Crystal & Symmetry & Case & Functional & Remark & CBM depth below vacuum [eV] \\
\hline
Zn$_2$CdS$_2$Se & P6$_3$mc & (10$\bar{1}$0) facet, 10.3 Å thick film & PBEsol & - & 4.14 \\
rhenium ditelluride & P$\bar{1}$ & freestanding sheet, 2-layer-thick film & rVV10 & - & 3.98 \\
Ga2GeS & I-42d & (110) surface, 7.9 Å film & OFR2 & - & 3.83 \\
Zn$_3$CdO$_4$ & I$\bar{4}$2m & (1 0 0) facet, 11.7 Å thick film & AM05 & - & 5.76 \\
NaCd4As3 & R-3m & (11-20) surface, 8.9 Å film & SOGGA & - & 4.28 \\
InSe$_2$ & - & V$_{Se}^{0}$ defect (next to 3 In) in a sheet, supercell of 24 atoms & MS0 & doubtful & 6.06 \\
Li3SbO4 & P2/c & (110) surface, 7.6 Å film & r2SCAN & - & 2.76 \\
BiSb$_3$SeTe$_5$ & Cm & freestanding sheet, 1-layer & rev-vdW-DF2 & doubtful & 4.48 \\
Zn$_3$HgSSe$_3$ & Cm & (0 1 0) facet, 6.0 Å thick film & PBEsol & - & 4.08 \\
Ga$_2$InSb$_3$ & Cmc2$_1$ & (1 1 0) facet, 13.0 Å thick film & r2SCAN+rVV10 & - & 3.84 \\
HfCs$_2$Cl$_4$Br$_2$ & C2/m & (1 1 0) facet, 12.7 Å thick film & HSE06 & - & 1.76 \\
LiC$_2$HO$_2$ & P$\bar{1}$ & (0 1 0) facet, 4.7 Å thick film & optB88-vdW & - & 3.47 \\
B$_4$NP$_2$As & Cm & (0 1 0) facet, 4.6 Å thick film & r2SCAN & - & 5.63 \\
HgCu$_2$GeS$_3$Se & Cm & (0 1 0) facet, 3.9 Å thick film & PBEsol & - & 4.73 \\
Y$_2$MgBaO$_5$ & Immm & (1 0 0) facet, 3.8 Å thick film & r2SCAN & - & 1.39 \\
VTeSe$_4$ & C2/m & freestanding sheet, 1-layer & HSE06+D3(BJ) & doubtful & 5.46 \\
Sb$_6$S$_3$Se$_2$Te$_4$ & Cm & freestanding sheet, 2-layer-thick film & r2SCAN+D3(BJ) & doubtful & 4.35 \\
Pb$_5$S$_2$I$_6$ & C2/m & freestanding sheet, 2-layer-thick film & HSE06 & - & 3.75 \\
Pt3TiTeSe7 & Cm & sheet, 1 layer & r2SCAN+D3(BJ) & doubtful & 5.10 \\
RhBa$_3$C$_3$N$_3$ & P6$_3$/m & (0001) facet, 5.7 Å thick film & r2SCAN & - & 1.42 \\
Rb2CdF4 & I4/mmm & (001) surface, 20.7 Å film & sX-LDA & - & 1.79 \\
CaO2 & - & (001) film, about 14 Å thick, with Sr for the outermost Ca & PBEsol & - & 1.18 \\
AgNbSe3 & Cmcm & (100) slab, d_slab = 3.5 Å & HISS & doubtful: this k-mesh is coarse for a metal & 4.95 \\
In$_2$ScYN$_4$ & P2$_1$/m & (0 1 0) facet, 5.0 Å thick film & HSE06 & - & 2.85 \\
IrCeSb & Pnma & (0 1 0) facet, 6.8 Å thick film & r2SCAN & - & 3.48 \\
Ta$_2$MnF$_{12}$ & P$\bar{1}$ & freestanding sheet, 1-layer & rVV10 & - & 4.55 \\
Cu2HfSe3 & P21/m & sheet, 2 layers & HSE06+D3(BJ) & - & 4.21 \\
KICl2 & C2/c & (001) surface, 17.3 Å film & HSE06 & - & 3.55 \\
CeNaSe$_2$ & R$\bar{3}$m & (11$\bar{2}$0) facet, 12.7 Å thick film & HSE06 & - & 2.52 \\
Ga$_2$GeO$_5$ & Cmcm & (0 0 1) facet, 14.4 Å thick film & HISS & - & 3.24 \\
SnZrSe$_4$ & Imm2 & freestanding sheet, 2-layer-thick film & HSE06 & doubtful: this k-mesh is coarse for a metal & 5.12 \\
PdPS & Pbcn & sheet, 2 layers & HISS & - & 4.09 \\